Computed values

thermal ALD of W on W(110) from W(CH3)6, then O2, then H2, doses: 10 Pa for 2 s then 100 Pa for 10 s then 100 Pa for 10 s, with 5 s purges
functional: a mean-field microkinetic model on rev-vdW-DF2 (worse than guessing on published processes)
remark: this model missed its lab check; the model has no sink for the precursor's carbon, so any that stays limits growth; saturation is unsure, as dense layers rebuild the surface; self-limited growth
net W growth per cycle (200 °C): 2.3 atoms/nm²
net W growth per cycle (300 °C): 1.8 atoms/nm²
net W growth per cycle (400 °C): 2.0 atoms/nm²

near-interface C adatom dangling bond over second-layer C, 3 × Si back bonds, SiO2 on polar 4H-SiC, 0.5 Å into the amorphous SiO2 from interface 1, the Si face, (0001), of 4H-SiC against SiO2, total charge +1, reaction: among the atoms of C-H + H on an anion, a step that breaks C-H and C-H and forms C-C, Si-C and H-H
functional: HISS
remark: one path at one site in one model; a more direct path may be much lower; more than one step, with one saddle converged; the same calculation in HSE06 missed its lab check
forward barrier: 3.22 eV

O-substituted SiGe (F-43m, 1.56% O occupancy on the Ge site, 3.7×10²⁰ cm⁻³), ordered alloy, periodic array of neutral dopants, at the undoped r2SCAN lattice, site symmetry mm2, no spin-orbit coupling
functional: TASK on r2SCAN geometries
remark: not checked against measurements
computed mean energy of the impurity band in the gap (above the valence band edge): 0.61 eV
computed bottom of the impurity band in the gap (above the valence band edge): 0.41 eV
computed top of the impurity band in the gap (above the valence band edge): 0.84 eV
filling of the impurity band in the gap: 0.0 %
share on O of the impurity band in the gap: 1 %
share on O's neighbors of the impurity band in the gap: 42 %

wurtzite-phase CdSe (P6_3mc) with an Al concentration of 4.9×10²⁰ cm⁻³ (2.78% of the Cd sites), periodically repeated neutral impurity, at the pure host's r2SCAN+rVV10 lattice constants, SOC not included
functional: TASK on r2SCAN geometries
remark: not checked against measurements
Fermi level above the conduction band edge: 0.948 eV